With LAK, we obtain for AcAgTeO6 (P312) a density of states within about 0.2 eV of the Fermi level of 0.914 states/eV per atom.